Calculated properties

| compound | space group | theory | remark | ΔHf [eV/atom] |
|---|---|---|---|---|
| BaPdIn2 | Cmcm, no. 63 | DFT (PBEsol) | - | -0.56 |
| Hf2TaV3N6 | R32 | r²SCAN-L | doubtful: it includes the strain energy of another functional's geometry | -1.29 |